Calculated properties

(11-20)-oriented CoCu3Al6 surface (P3m1) / RPBE (remark: on (11−20), next to Co) / barrier to splitting adsorbed H2 in RPBE 0.01 eV
(100)-oriented VRu4Si3 surface (P4/mmm) / RPBE (remark: on the RuSi side of (100), next to Ru) / barrier to splitting adsorbed H2 in RPBE 0.06 eV / energy of H2's fragments side by side in RPBE -0.15 eV